Relaxed structures from a DFT study of Ti on Al's site next to Y on Al's site in AlN (P63mc)

They can include metastable forms, forms that only their symmetry keeps from distorting, and reference structures, such as a clean host or a free molecule. Many lattices were held, and may come from another functional. Learned potentials proposed many of the starting structures, and made any amorphous part.

A supercell with the defect (78 Al, 80 N, 1 Ti and 1 Y atoms, net moment 1 μB), relaxed in HSE06:
160
Lattice="-12.4285 0 0 6.2142 -5.3817 9.9579 -1.5536 13.4542 0" pbc="T T T"
Al -12.423 1.796 0.004
Al -9.32 1.797 0.004
Al -6.225 1.806 0.043
Al -3.087 1.807 0.04
Al -7.77 4.488 0
Al -12.425 7.177 0.01
Al -10.878 9.868 0.043
Al -1.555 9.868 0.007
Al -6.213 12.54 0.044
N -10.885 -0.882 1.884
N -7.753 -0.885 1.889
N -4.662 -0.919 1.934
N -1.564 -0.891 1.893
N -9.321 1.793 1.901
N -6.226 1.809 1.93
N -3.091 1.804 1.929
N -0.001 1.796 1.901
N -10.874 4.472 1.892
N -7.767 4.482 1.898
N -4.66 4.484 1.899
N -1.554 4.477 1.891
N -9.315 7.156 1.885
N -6.215 7.172 1.898
N -3.113 7.169 1.889
N -0.001 7.165 1.911
N -7.758 9.867 1.887
N -4.665 9.867 1.888
N -1.563 9.87 1.908
N -10.88 9.866 1.992
Al -10.879 0.908 2.491
Al -7.767 0.907 2.501
Al -4.66 0.897 2.47
Al -1.551 0.9 2.499
Al -9.318 3.585 2.489
Al -6.213 3.596 2.502
Al -3.108 3.592 2.499
Al -0.003 3.588 2.489
Al -10.865 6.263 2.473
Al -7.762 6.269 2.493
Al -4.663 6.275 2.491
Al -1.569 6.263 2.473
Al -9.28 8.939 2.463
Al -0.04 8.946 2.52
Al -6.209 8.965 2.485
Al -3.125 8.961 2.471
Al -10.874 11.715 2.464
Al -7.773 11.653 2.499
Al -4.658 11.653 2.498
Al -1.56 11.676 2.471
N -9.334 -1.633 4.348
N -9.199 8.876 4.347
N -6.228 -1.803 4.399
N -3.108 -1.797 4.396
N -0.01 -1.761 4.36
N -7.755 0.928 4.393
N -4.664 0.893 4.383
N -1.559 0.906 4.394
N 1.54 0.931 4.39
N -9.312 3.584 4.387
N -6.204 3.594 4.398
N -3.121 3.581 4.393
N -0.007 3.594 4.39
N -7.748 6.249 4.394
N -1.595 6.235 4.359
N -4.662 6.273 4.391
N 1.575 6.252 4.361
N -0.113 8.901 4.436
N -6.197 8.958 4.379
N -3.153 8.954 4.356
Ti -10.794 9.916 4.801
Al -0.023 7.069 4.927
Al -1.649 9.899 4.928
Al -4.664 -0.895 4.974
Al -1.566 -0.882 4.981
Al 1.524 -0.851 4.981
Al -7.749 -0.847 4.99
Al -9.319 1.797 4.982
Al -6.201 1.807 4.98
Al -3.119 1.791 4.978
Al -0.011 1.805 4.982
Al -7.758 4.469 4.987
Al -4.659 4.488 4.988
Al -1.572 4.462 4.984
Al 1.56 4.465 4.976
Al -9.299 7.126 4.982
Al -6.209 7.169 4.981
Al -3.112 7.172 4.97
Al -7.725 9.854 4.986
Al -4.671 9.864 4.981
N -0.23 -3.443 6.784
N 3.387 -3.423 6.803
N 0.004 6.888 6.782
N -6.148 -3.585 6.875
N -3.145 -3.581 6.876
N -4.661 -0.888 6.874
N 1.552 -0.899 6.883
N -7.719 -0.829 6.88
N -1.589 -0.845 6.875
N -6.2 1.82 6.885
N -3.126 1.797 6.883
N -0.001 1.787 6.88
N 3.116 1.782 6.883
N -1.583 4.423 6.885
N 1.582 4.421 6.874
N -7.762 4.479 6.89
N -4.66 4.494 6.89
N -9.324 7.171 6.886
N -6.209 7.169 6.888
N -3.097 7.18 6.882
Y 0.028 8.978 7.33
Al -6.203 -1.79 7.46
Al -3.115 -1.786 7.461
Al -0.054 -1.734 7.463
Al 3.173 -1.72 7.463
Al -7.744 0.93 7.478
Al -4.666 0.896 7.47
Al -1.569 0.922 7.468
Al 1.554 0.9 7.47
Al -6.204 3.601 7.485
Al -3.132 3.572 7.485
Al 0.001 3.574 7.463
Al 3.125 3.564 7.475
Al -1.571 6.203 7.46
Al 1.576 6.197 7.461
Al -7.764 6.272 7.474
Al -4.655 6.278 7.48
Al -9.234 8.99 7.465
Al -6.201 8.963 7.479
Al -3.166 8.991 7.463
N -4.656 -4.484 9.374
N -1.551 -4.478 9.365
N 4.669 -4.483 9.368
N -6.213 -1.796 9.362
N -3.106 -1.793 9.364
N -0.003 -1.79 9.366
N 3.112 -1.785 9.367
N -4.664 0.894 9.372
N -1.554 0.901 9.367
N 1.553 0.897 9.367
N 4.667 0.906 9.377
N -6.207 3.595 9.394
N -3.12 3.589 9.395
N 0.001 3.584 9.363
N 3.112 3.584 9.374
N -7.769 6.278 9.372
N -4.656 6.275 9.39
N -1.549 6.275 9.362
N 1.551 6.273 9.363
N 1.557 -4.484 9.548
Al -4.661 -0.903 9.952
Al 1.554 -0.897 9.955
Al 4.668 -0.895 9.955
Al -3.108 1.784 9.954
Al 0 1.792 9.957
Al 3.105 1.79 9.955
Al -1.549 4.482 9.952
Al 1.553 4.48 9.953
Al -6.218 7.181 9.953
Al -3.094 7.183 9.95
Al 3.101 7.178 9.952
